V_O defect in amorphous In-Zn oxide, In/Zn = 1/2, Fermi level at the conduction band minimum, against ½O2 by HSE06 (relaxed in HSE06) (remark: a learned potential made the glass; not checked against measurements) => standard deviation over samples of the formation energy at the most stable site, charge +2 0.28 eV, standard deviation over samples of the formation energy at the most stable site, charge 0 0.25 eV
oxygen vacancy in amorphous indium–gallium–zinc oxide (In:Ga:Zn atomic ratio 5:1:6), Fermi level at the conduction band minimum, against ½O2 by hybrid DFT (HSE06) (remark: a learned potential made the glass; not checked against measurements) => standard deviation over samples of the formation energy at the most stable site, charge +2 0.36 eV, standard deviation over samples of the formation energy at the most stable site, charge 0 0.20 eV
H at an interstitial site in amorphous In-Ga-Zn oxide (In:Ga:Zn = 2:1:3 at. ratio), Fermi level at the conduction band minimum, against ½H2 by HSE06 (relaxed in HSE06) (remark: a learned potential made the glass; not checked against measurements) => standard deviation over samples of the formation energy at the most stable site, charge +1 0.16 eV, standard deviation of the per-sample minimum formation energy over sites for q = -1 (non-hydride configurations excluded at q = -1) 0.15 eV
interstitial hydrogen in amorphous Ga₂O₃, Fermi level at the conduction band minimum, against ½H2 by HISS (remark: a learned potential made the glass; not checked against measurements) => standard deviation over samples of the formation energy at the most stable site, charge +1 0.21 eV, standard deviation of the per-sample minimum formation energy over sites for q = -1 (non-hydride configurations excluded at q = -1) 0.26 eV
H interstitial in amorphous In-Zn-O (In:Zn = 1:5), Fermi level at the conduction band minimum, against ½H2 by DD-PBE0 (remark: a learned potential made the glass; not checked against measurements) => standard deviation over samples of the formation energy at the most stable site, charge +1 0.11 eV, standard deviation of the per-sample minimum formation energy over sites for q = -1 (non-hydride configurations excluded at q = -1) 0.31 eV
H at an interstitial site in amorphous InGaZnO₄ formed by cooling at 270 K/ps, Fermi level at the conduction band minimum, against ½H2 by HISS (remark: a learned potential made the glass; not checked against measurements) => standard deviation over samples of the formation energy at the most stable site, charge +1 0.20 eV, standard deviation of the per-sample minimum formation energy over sites for q = -1 (non-hydride configurations excluded at q = -1) 0.25 eV
oxygen vacancy in amorphous indium–gallium–zinc oxide (In:Ga:Zn atomic ratio 1:3:2), Fermi level at the conduction band minimum, against ½O2 by DFT (r2SCAN) (remark: a learned potential made the glass; not checked against measurements) => standard deviation over samples of the formation energy at the most stable site, charge +2 0.20 eV, standard deviation over samples of the formation energy at the most stable site, charge 0 0.21 eV
H at an interstitial site in amorphous In-Ga-Zn oxide (In:Ga:Zn = 2:1:1 at. ratio), Fermi level at the conduction band minimum, against ½H2 by HSE06 (relaxed in HSE06) (remark: a learned potential made the glass; not checked against measurements) => standard deviation over samples of the formation energy at the most stable site, charge +1 0.15 eV, standard deviation of the per-sample minimum formation energy over sites for q = -1 (non-hydride configurations excluded at q = -1) 0.15 eV
interstitial H in amorphous In-Zn oxide (In:Zn = 5:1), Fermi level at the conduction band minimum, against ½H2 by HSE06 (relaxed in HSE06) (remark: a learned potential made the glass; not checked against measurements) => standard deviation over samples of the formation energy at the most stable site, charge +1 0.06 eV, standard deviation of the per-sample minimum formation energy over sites for q = -1 (non-hydride configurations excluded at q = -1) 0.12 eV
H at an interstitial site in amorphous In-Ga-Zn oxide (In:Ga:Zn = 2:1:2 at. ratio), Fermi level at the conduction band minimum, against ½H2 by HSE06 (relaxed in HSE06) (remark: a learned potential made the glass; not checked against measurements) => standard deviation over samples of the formation energy at the most stable site, charge +1 0.14 eV, standard deviation of the per-sample minimum formation energy over sites for q = -1 (non-hydride configurations excluded at q = -1) 0.16 eV
H at an interstitial site in amorphous In-Ga-Zn oxide (In:Ga:Zn = 1:2:1 at. ratio), Fermi level at the conduction band minimum, against ½H2 by DFT (r2SCAN) (remark: a learned potential made the glass; not checked against measurements) => standard deviation over samples of the formation energy at the most stable site, charge +1 0.19 eV, standard deviation of the per-sample minimum formation energy over sites for q = -1 (non-hydride configurations excluded at q = -1) 0.32 eV
H interstitial in amorphous Ga-Zn-O (Ga:Zn = 2:1), Fermi level at the conduction band minimum, against ½H2 by DFT (r2SCAN) (remark: a learned potential made the glass; not checked against measurements) => standard deviation over samples of the formation energy at the most stable site, charge +1 0.16 eV, standard deviation of the per-sample minimum formation energy over sites for q = -1 (non-hydride configurations excluded at q = -1) 0.32 eV
V_O defect in amorphous Ga-Zn oxide, Ga/Zn = 1/1, Fermi level at the conduction band minimum, against ½O2 by DD-PBE0 (remark: a learned potential made the glass; not checked against measurements) => standard deviation over samples of the formation energy at the most stable site, charge +2 0.31 eV, standard deviation over samples of the formation energy at the most stable site, charge 0 0.10 eV
an O vacancy in amorphous In-Ga-Zn oxide (In:Ga:Zn = 10:1:1), Fermi level at the conduction band minimum, against ½O2 by DD-PBE0 (remark: a learned potential made the glass; not checked against measurements) => standard deviation over samples of the formation energy at the most stable site, charge +2 0.22 eV, standard deviation over samples of the formation energy at the most stable site, charge 0 0.24 eV
H interstitial in amorphous In-Ga-O (In:Ga = 1:5), Fermi level at the conduction band minimum, against ½H2 by HISS (remark: a learned potential made the glass; not checked against measurements) => standard deviation over samples of the formation energy at the most stable site, charge +1 0.22 eV, standard deviation of the per-sample minimum formation energy over sites for q = -1 (non-hydride configurations excluded at q = -1) 0.22 eV
oxygen vacancy in amorphous indium–gallium–zinc oxide (In:Ga:Zn atomic ratio 5:1:3), Fermi level at the conduction band minimum, against ½O2 by DFT (r2SCAN) (remark: a learned potential made the glass; not checked against measurements) => standard deviation over samples of the formation energy at the most stable site, charge +2 0.05 eV, standard deviation over samples of the formation energy at the most stable site, charge 0 0.17 eV
an O vacancy in amorphous Ga-Zn oxide (Ga:Zn = 1:2), Fermi level at the conduction band minimum, against ½O2 by hybrid DFT (HSE06) (remark: a learned potential made the glass; not checked against measurements) => standard deviation over samples of the formation energy at the most stable site, charge +2 0.29 eV, standard deviation over samples of the formation energy at the most stable site, charge 0 0.10 eV
V_O defect in amorphous In₂O₃, Fermi level at the conduction band minimum, against ½O2 by DD-PBE0 (remark: a learned potential made the glass; not checked against measurements) => standard deviation over samples of the formation energy at the most stable site, charge +2 0.17 eV, standard deviation over samples of the formation energy at the most stable site, charge 0 0.18 eV
H at an interstitial site in amorphous In-Ga-Zn oxide (In:Ga:Zn = 3:1:1 at. ratio), Fermi level at the conduction band minimum, against ½H2 by HISS (remark: a learned potential made the glass; not checked against measurements) => standard deviation over samples of the formation energy at the most stable site, charge +1 0.14 eV, standard deviation of the per-sample minimum formation energy over sites for q = -1 (non-hydride configurations excluded at q = -1) 0.18 eV
oxygen vacancy in amorphous indium–gallium–zinc oxide (In:Ga:Zn atomic ratio 4:1:1), Fermi level at the conduction band minimum, against ½O2 by DFT (r2SCAN) (remark: a learned potential made the glass; not checked against measurements) => standard deviation over samples of the formation energy at the most stable site, charge +2 0.22 eV, standard deviation over samples of the formation energy at the most stable site, charge 0 0.13 eV
interstitial H in amorphous In-Ga oxide (In:Ga = 3:1), Fermi level at the conduction band minimum, against ½H2 by HISS (remark: a learned potential made the glass; not checked against measurements) => standard deviation over samples of the formation energy at the most stable site, charge +1 0.17 eV, standard deviation of the per-sample minimum formation energy over sites for q = -1 (non-hydride configurations excluded at q = -1) 0.22 eV
H at an interstitial site in amorphous In-Ga-Zn oxide (In:Ga:Zn = 1:3:6 at. ratio), Fermi level at the conduction band minimum, against ½H2 by HSE06 (relaxed in HSE06) (remark: a learned potential made the glass; not checked against measurements) => standard deviation over samples of the formation energy at the most stable site, charge +1 0.12 eV, standard deviation of the per-sample minimum formation energy over sites for q = -1 (non-hydride configurations excluded at q = -1) 0.34 eV
oxygen vacancy in amorphous indium–gallium–zinc oxide (In:Ga:Zn atomic ratio 1:1:4), Fermi level at the conduction band minimum, against ½O2 by HSE06 (relaxed in HSE06) (remark: a learned potential made the glass; not checked against measurements) => standard deviation over samples of the formation energy at the most stable site, charge +2 0.16 eV, standard deviation over samples of the formation energy at the most stable site, charge 0 0.19 eV
H at an interstitial site in amorphous In-Ga-Zn oxide (In:Ga:Zn = 4:2:3 at. ratio), Fermi level at the conduction band minimum, against ½H2 by DD-PBE0 (remark: a learned potential made the glass; not checked against measurements) => standard deviation over samples of the formation energy at the most stable site, charge +1 0.13 eV, standard deviation of the per-sample minimum formation energy over sites for q = -1 (non-hydride configurations excluded at q = -1) 0.38 eV